Calculated properties

With DFT-PBE, we obtain for the (010) surface of CdHgZnTe3 [Imm2] (4.5 Å film) a VBM depth below vacuum of 5.11 eV.

With DFT-PBE, we obtain for a (0 0 1) slab of argutite (GeO₂) (7.3 Å thin film) a conduction band minimum below the vacuum level of 6.60 eV.

Calculations on wurtzite BN(112̄0) (5.1 Å thin film) with DFT-PBEsol yield an average nearest-neighbour interatomic distance of 1.463 Å, a slab thickness between the outermost nuclei of 3.716 Å and a min. internuclear distance of 1.417 Å.

With PBEsol+D3(BJ), we obtain for neutral arsenic on the bismuth site in tetragonal Ga₂AsBi [P4̄m2] (32-atom supercell, referenced to the pure elements) (remark: doubtful: it includes the strain energy of another functional's geometry) a formation enthalpy of -0.50 eV.

Calculations on orthorhombic BGaAlP₃(0 1 0) [Imm2] (3.6 Å thin film) with DFT-r2SCAN (remark: doubtful: it includes the strain energy of another functional's geometry) yield an E_surf of 0.71 J m-2.

With DFT-PBE, we obtain for FeB-type HfSi [Pnma] an E_f of -0.81 eV per atom. In experiments on it, the formation enthalpy is -34 kcal/mol (298 K, listed as formation energy).

With DFT (LDA), we obtain for rhombohedral InGa₂Al₂Sb₅(112̄0) [R3m] (8.8 Å thin film) a VBM depth below vacuum of 4.83 eV.

Calculations on tetragonal MnAu₄ [I4/m] with DFT-r2SCAN yield a magnetic moment of 0.86 μ_B/atom. Measurements on it find a saturation moment per atom of 0.83 μB (Ni4Mo type, extrapolated to 0 K).

With DFT (LDA), we obtain for a neutral germanium monovacancy in a sheet of GeSSe (supercell of 36 atoms at an in-plane biaxial strain of -1%) (remark: doubtful) a net spin magnetisation per cell of 0.006 μ_B.

Calculations on α-Ga₂O₃ [R3̄c] with DFT (LDA) yield a calculated bandgap energy of 3.00 eV. Experiment gives Ga2O3 (R-3c) a band gap of 5.1 eV (α, corundum).

With DFT-r2SCAN, we obtain for Sc substituting for Ti (site 2 of 3) in Ti3Nb3Al2C4 [P3m1] (11.1% Sc) a DOS near EF (about ±0.4 eV) of 0.294 states/eV per atom.

With DFT-PBE, we obtain for monoclinic InAlGa₂O₆ [Cm] an E_f of -2.01 eV per atom.

Calculations on monoclinic Fe₂TeSO₈F₂ [C2] with DFT-PBEsol yield a maximum site-projected spin moment of 3.705 μ_B.

Calculations on triclinic ZrTiSi₂O₈ [P1] with DFT-HSE06 yield a calculated bandgap energy of 5.97 eV.

Calculations on monoclinic ZrTi₂SnS₈ [Pm] with DFT (LDA) (remark: doubtful: it includes the strain energy of another functional's geometry) yield an E_f of -1.34 eV per atom.

With HSEsol, we obtain for monoclinic InSc₂BN₄(0 1 0) [Cm] (8.6 Å thin film) (remark: doubtful: the cells may differ in a second way, such as a distortion that only some of them made, so their differences needn't come from the stated change) a calculated Eg (direct) of 2.497 eV.